crystal; symmetry; case; theory; remark; result
clean Ge(100)-p(2×2) surface with asymmetric dimers; -; "O atom (in OH; bonded to H, and to Ge of the surface) of the adsorbed product of the step H2O → OH* + H* (H2O dissociates at a bond to H), θ = 0.78 nm⁻²"; PBEsol ΔSCF on r²SCAN+rVV10 geometries; "not checked against measurements; the product may have lower forms"; O 1s binding energy shift relative to O bonded to 2 H in gas-phase H2O -3.84 eV
SiO2 on 4H-SiC(1-100); -; "O atom (bonded to 1 C at 1.34 Å and 1 Si at 1.64 Å with an angle of 139°; bonded to the added C; 1.3 Å into the amorphous SiO2 from the interface) at interstitial C (charge -1; spin moment 1 μB; 1.2 Å into the amorphous SiO2 from the interface) in a stack"; r²SCAN ΔSCF on HSE06 geometries; "atoms' shifts narrowly missed their lab check; one small model of the interface; the mean of any spin-split line"; defect-induced shift in the O 1s binding energy of the same atom -0.14 eV
α-cristobalite SiO2(101) with 4.9 single silanols per nm²; -; O atom (bonded to C and Al) of intact adsorbed Al(OEt)3, coverage 0.61 per nm²; PBEsol ΔSCF on r²SCAN+rVV10 geometries; not checked against measurements; core-level O 1s binding-energy shift (relative to O bonded to C and Al in gaseous Al(OEt)3) -0.66 eV
amorphous indium gallium oxide with an atomic In:Ga ratio of 2:1; -; "O atom (neighbours Ga at 1.84 Å (which has 4 O), In at 2.18 Å (6 O), In at 2.20 Å (5 O); 2.19 Å from the defect) at an O vacancy (charge +2; the missing O was bonded to 2 In and 1 Ga; nearest metals In at 2.0 Å, In at 2.1 Å, Ga at 2.4 Å, In at 2.9 Å and Ga at 3.4 Å)"; HSE06 ΔSCF on r²SCAN geometries; "not checked against measurements; a learned potential made the glass; includes a lasting rearrangement of the glass; without the cell's charged background, about 0.2 eV higher per unit of positive charge"; ΔBE(O 1s) relative to the O mean in the defect-free film 0.23 eV
amorphous InGaZnO4; -; "O atom (of a hydroxyl; neighbours In at 2.21 Å (which has 6 O), In at 2.22 Å (6 O), Ga at 2.23 Å (5 O); H at 0.965 Å; 0.96 Å from the defect) at interstitial H (charge +1; as a hydroxyl; nearest metals Ga at 2.6 Å, In at 2.7 Å, In at 2.7 Å, Ga at 3.0 Å and Zn at 3.4 Å)"; HSE06 ΔSCF on r²SCAN geometries; "a learned potential made the glass; includes a lasting rearrangement of the glass; without the cell's charged background, about 0.2 eV higher per unit of positive charge"; ΔBE(O 1s) relative to the O mean in the defect-free film 1.09 eV
amorphous In-Zn oxide (In:Zn = 5:1); -; "O atom (of a hydroxyl; neighbours In at 2.09 Å (which has 5 O), In at 2.16 Å (6 O); H at 0.978 Å; 0.98 Å from the defect) at an O vacancy holding two H (charge +2; as one H on metal and a hydroxyl; the missing O was bonded to 2 In and 1 Zn; nearest metals Zn at 1.8 Å, In at 2.2 Å, In at 2.5 Å, In at 3.4 Å and In at 3.4 Å)"; HSE06 ΔSCF on r²SCAN geometries; "a learned potential made the glass; without the cell's charged background, about 0.2 eV higher per unit of positive charge"; ΔBE(O 1s) relative to the O mean in the defect-free film 1.74 eV
amorphous indium gallium oxide with an atomic In:Ga ratio of 1:5; -; "O atom (neighbours Ga at 1.77 Å (which has 4 O), Ga at 1.78 Å (4 O); 2.34 Å from the defect) at interstitial H (charge -1; as H on metal; nearest metals In at 1.7 Å, Ga at 2.3 Å, Ga at 2.7 Å, Ga at 2.9 Å and Ga at 3.0 Å)"; LAK ΔSCF on r²SCAN geometries; "not checked against measurements; a learned potential made the glass; usually not the lowest form at this charge; includes a lasting rearrangement of the glass; without the cell's charged background, about 0.2 eV higher per unit of positive charge"; ΔBE(O 1s) relative to the O mean in the defect-free film -1.10 eV
amorphous InGaZnO_x (In/Ga/Zn molar ratio 3/1/1); -; O atom (neighbours In at 2.07 Å (which has 5 O), In at 2.10 Å (6 O), In at 2.10 Å (5 O)), undefected host, quenched structure no. 5; HSE06 ΔSCF on r²SCAN geometries; "not checked against measurements; a learned potential made the glass"; ΔBE(O 1s) relative to the O mean in the defect-free film -0.62 eV
amorphous indium gallium oxide with an atomic In:Ga ratio of 3:1; -; "O atom (neighbours Ga at 1.79 Å (which has 4 O), In at 2.09 Å (6 O), In at 2.17 Å (5 O); 2.4 Å from the defect) at interstitial H (charge -1; as H on metal; nearest metals In at 1.7 Å, In at 2.1 Å, In at 2.9 Å, Ga at 3.0 Å and In at 3.6 Å)"; LAK ΔSCF on r²SCAN geometries; "not checked against measurements; a learned potential made the glass; usually not the lowest form at this charge; includes a lasting rearrangement of the glass; without the cell's charged background, about 0.2 eV higher per unit of positive charge"; ΔBE(O 1s) relative to the O mean in the defect-free film 0.16 eV
monoclinic HfO2(001) slab supported on non-crystalline SiO2; -; "O atom (bonded to 2 Si at 1.63 Å with an angle of 135°; 4.0 Å from the defect's centre; 4.5 Å into the amorphous SiO2 from the other interface) at interstitial H (charge +1; 6.7 Å into the amorphous SiO2 from the interface) in a stack"; HSE06 ΔSCF; "atoms' shifts narrowly missed their lab check; one small model of the interface; includes this model's interface dipole"; ΔBE of O 1s (reference: mean line inside monoclinic HfO2, defect absent) 2.73 eV
amorphous HfO2 on amorphous Al2O3; -; "O atom (bonded to 2 Al at 1.75 to 1.76 Å and 1 Hf at 2.11 Å; 2.4 Å from the defect's centre; 0.9 Å into the amorphous Al2O3 from the interface) at interstitial H (charge -1; 0.1 Å into the amorphous HfO2 from the interface) in a stack"; PBEsol ΔSCF on HSE06 geometries; "atoms' shifts narrowly missed their lab check; one small model of the interface; includes a wider rearrangement of the stack"; "defect-induced shift in the O 1s binding energy of the same atom -0.49 eV; initial-state contribution to the O 1s core-level shift relative to the same atom without the defect -0.50 eV; final-state contribution to the O 1s core-level shift relative to the same atom without the defect 0.01 eV"
amorphous InGaZnO_x (In/Ga/Zn molar ratio 5/1/6); -; O atom (neighbours Ga at 1.85 Å (which has 4 O), Zn at 1.94 Å (4 O), In at 2.14 Å (6 O)), undefected host, quenched structure no. 7; HSE06 ΔSCF on r²SCAN geometries; "not checked against measurements; a learned potential made the glass"; ΔBE(O 1s) relative to the O mean in the defect-free film 0.12 eV
amorphous Ga-Zn oxide (Ga:Zn = 5:1); -; "O atom (of a hydroxyl; neighbours Ga at 1.89 Å (which has 4 O), Ga at 2.10 Å (6 O); H at 0.967 Å; 0.97 Å from the defect) at interstitial H (charge -1; as a hydroxyl; nearest metals Ga at 2.4 Å, Ga at 2.5 Å, Ga at 2.8 Å, Ga at 3.0 Å and Ga at 3.2 Å)"; HSE06 ΔSCF on r²SCAN geometries; "a learned potential made the glass; metals trap two of the electrons; includes a lasting rearrangement of the glass; without the cell's charged background, about 0.2 eV higher per unit of positive charge"; ΔBE(O 1s) relative to the O mean in the defect-free film 0.69 eV
monoclinic gallium(III) oxide; -; pair made of Ca incorporated on the Ga sublattice and Ti incorporated on the Ga sublattice, charge 0, on the Ga site with 6 O at 1.94 to 2.07 Å, atom: O with 1 Ti at 1.81 Å, 1 Ga at 1.85 Å and 1 Ca at 2.26 Å, 1.8 Å from the defect; HSE06 ΔSCF on r²SCAN geometries; such values missed their lab check; "O 1s BE shift referenced to the same crystallographic site in the pristine host 0.10 eV; O 1s XPS chemical shift vs. the mean of all oxygen sites in the defect-free crystal -0.13 eV"
HfO2/Si(001); -; "O atom (bonded to 3 Hf at 2.04 to 2.07 Å; 2.6 Å from the defect's centre; 3.6 Å into the amorphous HfO2 from the interface) at an O vacancy (charge 0; 5.3 Å into the amorphous HfO2 from the interface) in a stack"; HSE06 ΔSCF; "atoms' shifts narrowly missed their lab check; one small model of the interface"; defect-induced shift in the O 1s binding energy of the same atom 0.04 eV
amorphous In-Ga oxide (In:Ga = 1:2); -; "O atom (neighbours Ga at 2.04 Å (which has 5 O), In at 2.14 Å (5 O), In at 2.26 Å (6 O), In at 2.26 Å (5 O); 2.24 Å from the defect) at an O vacancy (charge +2; the missing O was bonded to 3 In and 1 Ga; nearest metals In at 2.3 Å, In at 2.3 Å, Ga at 2.5 Å, In at 2.9 Å and Ga at 3.6 Å)"; HSE06 ΔSCF on r²SCAN geometries; "not checked against measurements; a learned potential made the glass; includes a lasting rearrangement of the glass; without the cell's charged background, about 0.2 eV higher per unit of positive charge"; ΔBE(O 1s) relative to the O mean in the defect-free film 0.60 eV
monoclinic HfO2(010) between W(110) electrodes; -; "O atom (bonded to 4 Hf at 2.15 to 2.74 Å; 2.0 Å from the defect's centre; 3.9 Å into the monoclinic HfO2(010) from the electrode's outer plane) at an O vacancy (4.4 Å into the monoclinic HfO2(010) from the electrode's outer plane) in a stack"; r²SCAN ΔSCF; "atoms' shifts narrowly missed their lab check; one small model of the interface; a lower structure may be missing; the shift's zero is unsure by a few tenths of an eV"; O 1s core-level binding-energy shift ΔE_B from the mean peak position 3 to 5.5 Å from the metal in monoclinic HfO2(010) with the defect absent 0.42 eV
amorphous Al2O3 on amorphous InGa3Zn2O8; -; "O atom (bonded to 1 Al at 1.84 Å and 2 Ga at 1.84 to 1.94 Å; 0.5 Å into the amorphous Al2O3 from the interface) in a stack"; PBEsol ΔSCF on HSE06 geometries; "atoms' shifts narrowly missed their lab check; one small model of the interface"; "O 1s BE shift (reference: mean peak position inside the amorphous Al2O3 film) 0.03 eV; O 1s BE shift due to initial-state effects, relative to the average BE inside the a-Al2O3 layer 0.65 eV; O 1s final-state shift vs. the mean BE inside the a-Al2O3 layer -0.62 eV"
rhombohedral LaAlO3; R-3c; Sb on Al's site, charge 0, atom: O with 1 Al at 1.88 Å, 1 Sb at 2.08 Å and 4 La at 2.50 to 3.02 Å, 2.1 Å from the defect; PBEsol ΔSCF on r²SCAN geometries; such values missed their lab check; ΔBE(O 1s) vs. defect-free bulk 0.03 eV
amorphous HfO2/amorphous InGaZnO4 heterostructure; -; "O atom (bonded to 1 H at 0.96 Å, 1 In at 2.23 Å and 2 Hf at 2.42 to 2.43 Å; bonded to the added H; 0.6 Å into the amorphous InGaZnO4 from the interface) at interstitial H (charge +1; 1.0 Å into the amorphous InGaZnO4 from the interface) in a stack"; r²SCAN ΔSCF on HSE06 geometries; "atoms' shifts narrowly missed their lab check; one small model of the interface"; defect-induced shift in the O 1s binding energy of the same atom 2.43 eV
Si0.5Ge0.5(100) with Si–OH and Ge–H on every dimer, alternating sides along the dimer row; -; "O atom (in C5H13AlO; bonded to C and Al, and to Si of the surface) of reacted AlMe2(OiPr) (turned into C5H14AlO2 (with OH from the slab, on Si)), θ = 0.82 nm⁻²"; HSE06 ΔSCF on r²SCAN+rVV10 geometries; "not checked against measurements; one random arrangement of the alloy; other products may be lower"; chemical shift ΔE_b of the O 1s photoelectron line, taking O attached to C and Al in gas-phase AlMe₂(OiPr) as zero 0.21 eV
orthorhombic Hf0.5Zr0.5O2(100) on amorphous SiO2; -; "O atom (bonded to 2 Zr at 2.11 to 2.41 Å and 2 Hf at 2.16 to 2.27 Å; 2.2 Å from the defect's centre; 5.1 Å into the orthorhombic Hf0.5Zr0.5O2 from the interface) at an O vacancy (charge +2; 5.9 Å into the orthorhombic Hf0.5Zr0.5O2 from the interface) in a stack"; HSE06 ΔSCF; "atoms' shifts narrowly missed their lab check; one small model of the interface; the alloy is an ordered stand-in"; O 1s binding-energy shift relative to the defect-free orthorhombic Hf0.5Zr0.5O2 mean line 0.82 eV
film of Hf0.5Zr0.5O2 on SiO2-covered Si(001); -; "O atom (bonded to 1 Si at 1.65 Å, 1 Hf at 2.14 Å and 1 Zr at 2.25 Å; 2.8 Å from the defect's centre; 0.8 Å into the amorphous SiO2 from the SiO2/Hf0.5Zr0.5O2 interface nearest the channel's lower face) at an O vacancy (charge 0; 0.1 Å into the amorphous SiO2 from the SiO2/Hf0.5Zr0.5O2 interface nearest the channel's lower face) in a stack"; r²SCAN ΔSCF on HSE06 geometries; "atoms' shifts narrowly missed their lab check; one small model of the interface"; O 1s core-level shift relative to the mean binding energy inside the defect-free amorphous SiO2 on the channel's upper face -0.61 eV
SiO2/Si(110); -; "O atom (bonded to 2 Si at 1.62 to 1.66 Å with an angle of 155°; 2.9 Å from the defect's centre; 0.4 Å into the amorphous SiO2 from the interface) at a Si dangling bond (backed by two O and one Si) with added NH2 (charge 0; 1.7 Å into the amorphous SiO2 from the interface) in a stack"; HSE06 ΔSCF; "atoms' shifts narrowly missed their lab check; one small model of the interface"; defect-induced shift in the O 1s binding energy of the same atom 0.13 eV
amorphous InGaZnO_x (In/Ga/Zn molar ratio 3/2/1); -; O atom (neighbours In at 2.08 Å (which has 5 O), In at 2.12 Å (6 O), In at 2.15 Å (6 O), In at 2.18 Å (6 O)), undefected host, quenched structure no. 8; r²SCAN ΔSCF; "not checked against measurements; a learned potential made the glass"; ΔBE(O 1s) relative to the O mean in the defect-free film -0.19 eV
TiN(111), with a full layer of NH in the places of the next N; -; "O atom (in CH3O3S, which has no bond to the surface; bonded to S; accepting an H bond from N; one of 3 alike) of reacted MeSO3H (split into CH3O3S (with no bond to the surface) and H (on N)), coverage 1.08 per nm²"; RPBE ΔSCF on r²SCAN+rVV10 geometries; "not checked against measurements; an idealized termination; other products may be lower; the hole is probably overscreened in this small cell"; core-level O 1s binding-energy shift (relative to O bonded to S in gaseous MeSO3H, after adding the adsorbate-free surface's work function) -4.55 eV
cuprite (copper(I) oxide); -; pair made of Na incorporated on the Cu sublattice and H in an interstitial position, charge +1, atom: O with 1 H at 0.98 Å, 3 Cu at 1.90 to 1.96 Å and 1 Na at 2.32 Å, 1.0 Å from the defect; HSE06 ΔSCF on r²SCAN geometries; such values missed their lab check; ΔBE(O 1s) vs. defect-free bulk 2.58 eV
hydroxylated hexagonal La2O3(0001), with 10.0 OH per nm²; -; "surface O atom (bonded to H and 2 La; accepting an H bond from O; 0.2 Å above the adsorbate-free surface's top heavy atom) beside the adsorbed product of the step O-Ta(NMe2)4* + H2O → O-Ta(NMe2)3(OH)* + HNMe2 (earlier: Ta(NMe2)5 binds at O-H and loses NMe2 as HNMe2), coverage 0.83 per nm²"; HSE06 ΔSCF on r²SCAN+rVV10 geometries; "its lab check passed, but had no case like this; one of several forms of this termination; the surface is metastable, as it has a lower form; the substrate's O line converged slowly; the product may have lower forms; a little less sure, as it converged slowly"; O 1s binding energy shift relative to the substrate peak 2.40 eV
amorphous Al2O3/amorphous In3GaZn2O8 heterostructure; -; "O atom (bonded to 3 Al at 1.77 to 1.87 Å; 2.5 Å from the defect's centre; 2.7 Å into the amorphous Al2O3 from the interface) at an O vacancy (charge 0; 3.3 Å into the amorphous Al2O3 from the interface) in a stack"; HSE06 ΔSCF; "atoms' shifts narrowly missed their lab check; one small model of the interface"; ΔBE(O 1s) vs. the interior mean of defect-free amorphous Al2O3 0.08 eV
hydroxylated α-Al2O3(0001), with 15.3 bridging OH per nm²; -; "O atom (in C4H13AlNO; bonded to H and Al; accepting an H bond from O) of the adsorbed product of the step O-AlH2(NEtMe2)* + H2O → O-AlH(OH)(NEtMe2)* + H2 (earlier: AlH3(NEtMe2) binds at O-H and loses H as H2), coverage 0.73 per nm²"; r²SCAN ΔSCF on r²SCAN+rVV10 geometries; "not checked against measurements; the product may have lower forms"; "O 1s binding energy shift relative to O bonded to 2 H in gas-phase H2O -5.04 eV; O 1s XPS shift due to initial-state effects, relative to O with 2 bonded H neighbors in H2O vapor -2.49 eV; O 1s core-level shift minus its initial-state part, relative to O bonded to 2 H in gas-phase H2O -2.55 eV"
HfO2/SiO2/Si0.75Ge0.25(001) (channel strained to Si); -; "O atom (bonded to 2 Si at 1.62 Å with an angle of 147°; 3.4 Å from the defect's centre; 2.5 Å into the amorphous SiO2 from the Si0.75Ge0.25/SiO2 interface at the channel's upper face) at a Si dangling bond (backed by one Ge, one O and one Si) with added CH3 (charge 0; 0.2 Å into the amorphous SiO2 from the Si0.75Ge0.25/SiO2 interface at the channel's upper face) in a stack"; HSE06 ΔSCF; "atoms' shifts narrowly missed their lab check; one small model of the interface; the alloy is an ordered stand-in"; defect-induced shift in the O 1s binding energy of the same atom 0.00 eV
amorphous gallium zinc oxide with an atomic Ga:Zn ratio of 1:5; -; "O atom (neighbours Ga at 1.89 Å (which has 4 O), Zn at 1.94 Å (4 O), Zn at 2.05 Å (4 O), Zn at 2.16 Å (4 O); 2.61 Å from the defect) at interstitial H (charge -1; as H on metal; nearest metals Zn at 1.7 Å, Zn at 2.0 Å, Zn at 2.4 Å, Zn at 2.5 Å and Zn at 2.9 Å)"; HSE06 ΔSCF on r²SCAN geometries; "not checked against measurements; a learned potential made the glass; usually not the lowest form at this charge; without the cell's charged background, about 0.2 eV higher per unit of positive charge"; ΔBE(O 1s) relative to the O mean in the defect-free film -0.17 eV